Computed values

formula, symmetry, case, functional, remark, result
ScAl5N6, R3, +1% equibiaxial strain in (11-20), PET-OMAD-S (machine-learned potential), -, E_strain 1.967 meV atom⁻¹; mean in-plane normal stress in the tension-positive convention 2.948 GPa
MnP-type IrSi, Pnma, strained +6.75% in shear between [100] and [010], MACE-MPA-0 (machine-learned potential), -, E_strain 21.36 meV atom⁻¹; shearing stress (τ) 6.811 GPa
ZrSiC2, P3m1, -1% biaxial strain in the (0001) plane, MACE-MPA-0 (machine-learned potential), -, E_strain 2.268 meV atom⁻¹; mean in-plane normal stress in the tension-positive convention -2.784 GPa
Sr3Au2, R-3, +3.38% shear strain between [0001] and [11-20], PET-OMat-S (machine-learned potential), -, E_strain 1.290 meV atom⁻¹; shearing stress (τ) 0.365 GPa
HfTi3AlN3, P-3m1, +1.2% strain applied along the [0001] axis, DFT-LDA, -, E_strain 1.669 meV atom⁻¹; tension-positive uniaxial stress 3.918 GPa
InAl7N8, P4/mmm, "(001) biaxial strain, ε∥ = +3%, ε⊥ = 0", PET-MAD-S 1.6 (machine-learned potential), -, E_strain 26.45 meV atom⁻¹; mean in-plane normal stress in the tension-positive convention 14.69 GPa
NbMo2, P-3m1, strained +4.5% in shear between [1-100] and [0001], PET-OMat-S (machine-learned potential), -, E_strain 10.46 meV atom⁻¹; shearing stress (τ) 4.512 GPa
S, Pm-3m, "+1.5% uniaxial strain along [111], other dimensions held", TPSS, "doubtful: the k-mesh, or the interpolation on it, may be too coarse", E_strain 0.685 meV atom⁻¹; tension-positive uniaxial stress 1.151 GPa
MgZn3O4, P3m1, "under uniaxial strain of +2% in the [0001] direction, other dimensions fixed", PET-MAD-S 1.6 (machine-learned potential), -, E_strain 2.979 meV atom⁻¹; tension-positive uniaxial stress 4.029 GPa
WMoN2, P-3m1, +1.5% shear strain between [1-100] and [0001], PET-OMat-S (machine-learned potential), -, E_strain 2.164 meV atom⁻¹; shearing stress (τ) 4.337 GPa
AgCoO2, R-3m, +0.75% uniaxial strain along [0001], GGA-PBEsol, -, E_strain 0.549 meV atom⁻¹; tension-positive uniaxial stress 2.204 GPa
ZnCdTe2, P-4m2, "(001) biaxial strain, ε∥ = +3.6%, ε⊥ = 0", bond-order (force field), -, E_strain 23.45 meV atom⁻¹; mean in-plane normal stress in the tension-positive convention 3.154 GPa
tetragonal BaTiO3, P4mm, "under uniaxial strain of +1.6% in the [001] direction, other dimensions fixed", SevenNet-l3i5 (machine-learned potential), -, E_strain 0.970 meV atom⁻¹; tension-positive uniaxial stress 1.390 GPa
chalcopyrite CuAlS2, I-42d, "under uniaxial strain of +4.5% in the [100] direction, other dimensions fixed", MACE-MPA-0 (machine-learned potential), -, E_strain 11.55 meV atom⁻¹; tension-positive uniaxial stress 4.242 GPa
3R-WS2, -, -3% equibiaxial strain in (0001), PET-OMAD-S+D3(BJ) (machine-learned potential), -, E_strain 32.97 meV atom⁻¹; mean in-plane normal stress in the tension-positive convention -11.18 GPa
Hg4Te3Se, P-43m, +0.8% strain applied along the [110] axis, Stillinger-Weber (force field), -, E_strain 0.275 meV atom⁻¹; tension-positive uniaxial stress 0.324 GPa
C54 TiSi2, Fddd, +2.4% equibiaxial strain in (001), PET-OMAD-S (machine-learned potential), -, E_strain 13.45 meV atom⁻¹; mean in-plane normal stress in the tension-positive convention 6.226 GPa
TiNb2N3, P4/mmm, strained +3.38% in shear between [110] and [001], PET-OMAD-S (machine-learned potential), -, E_strain 3.887 meV atom⁻¹; shearing stress (τ) 3.439 GPa
TlO4Cl, F-43m, "(001) biaxial strain, ε∥ = +3%, ε⊥ = 0", GGA-PBE, -, E_strain 1.767 meV atom⁻¹; mean in-plane normal stress in the tension-positive convention 0.664 GPa
NbCoCu, Imma, -0.8% equibiaxial strain in (001), PET-OMat-S (machine-learned potential), -, E_strain 1.451 meV atom⁻¹; mean in-plane normal stress in the tension-positive convention -2.202 GPa
bct Sn, I4/mmm, "(110) biaxial strain, ε∥ = +2.4%, ε⊥ = 0", PET-OMat-S (machine-learned potential), -, E_strain 8.588 meV atom⁻¹; mean in-plane normal stress in the tension-positive convention 2.007 GPa
ZrTiS2Se2, -, "ultrathin sheet, +2% in-plane uniaxial strain perpendicular to the shortest lattice vector, other dimensions fixed", GGA-PBE, -, "E_strain 3.383 meV atom⁻¹; in-plane uniaxial stress (+ tensile, − compressive) 1.416 N/m"
GeSi3, R3m, -0.75% biaxial strain in the (0001) plane, GGA-PBEsol, -, E_strain 1.568 meV atom⁻¹; mean in-plane normal stress in the tension-positive convention -1.592 GPa
WMoAl10, P312, -0.5% strain applied along the [11-20] axis, EAM (force field), -, E_strain 0.092 meV atom⁻¹; tension-positive uniaxial stress -0.375 GPa
CdS, P63/mmc, +1% uniaxial strain along [11-20], MACE-MPA-0+D3(BJ) (machine-learned potential), -, E_strain 0.405 meV atom⁻¹; tension-positive uniaxial stress 0.631 GPa
NaInS2, R-3m, +1% equibiaxial strain in (0001), DFT-LDA, -, E_strain 1.416 meV atom⁻¹; mean in-plane normal stress in the tension-positive convention 1.312 GPa
Cs2PbO3, Cmcm, +2% equibiaxial strain in (001), GGA-PBEsol, -, E_strain 4.056 meV atom⁻¹; mean in-plane normal stress in the tension-positive convention 1.571 GPa
eta-AuSn4, Ccce, -3.6% equibiaxial strain in (100), PET-MAD-S 1.6 (machine-learned potential), -, E_strain 18.60 meV atom⁻¹; mean in-plane normal stress in the tension-positive convention -3.321 GPa
MgCdPb2O4, Pm, +3.6% shear strain between [001] and [010], MACE-MPA-0+D3(BJ) (machine-learned potential), -, E_strain 0.333 meV atom⁻¹; shearing stress (τ) 0.159 GPa
BaSrTi2O6, P4/mmm, -0.75% equibiaxial strain in (001), rigid-ion Morse (force field), -, E_strain 1.040 meV atom⁻¹; mean in-plane normal stress in the tension-positive convention -1.827 GPa
SnSi4Ge5, I-4, -1% strain applied along the [100] axis, PET-OMat-S (machine-learned potential), -, E_strain 0.727 meV atom⁻¹; tension-positive uniaxial stress -0.971 GPa
thortveitite-type Mg2As2O7, -, "under uniaxial strain of +2% in the [100] direction, other dimensions fixed", PET-OMat-S (machine-learned potential), -, E_strain 2.115 meV atom⁻¹; tension-positive uniaxial stress 2.722 GPa